Formula & Space group & Case & Theory & Remark & Result \\
\hline
Ni7Lu3B2 & P63/mmc & (0001) slab & r²SCAN & on (0001), nearest to Ni & energy of H2's fragments side by side in r2SCAN -1.86 eV \\
IrTeI & P3m1 & - & vdW-DF-cx & - & density 9.14 g/cm³; energy above competing phases 71 meV/atom \\
Pt2TiSc & Fm-3m & (110) slab & r²SCAN+rVV10 & - & work function 3.87 eV \\
CrAg2O5 & C2/m & - & r²SCAN & - & formation energy -0.94 eV/atom \\
SrGeTeO6 & P312 & H_i defect & r²SCAN, against HSE06's band edges & - & interstitial hydrogen's donor level below the conduction-band bottom 0.92 eV; defect's acceptor level, above the valence-band top 4.46 eV; defect's deepest level, from the nearer band edge 0.92 eV \\
Be2BaSe3 & Cmcm & - & r²SCAN+rVV10 & - & formation energy -1.39 eV/atom \\
NiSi3As & P-3m1 & - & r²SCAN & - & volume 18.0 Å³/atom \\
TaMoO10P2 & P4/n & - & r²SCAN & the magnetic order is undecided & magnetic moment 0.07 μB/atom \\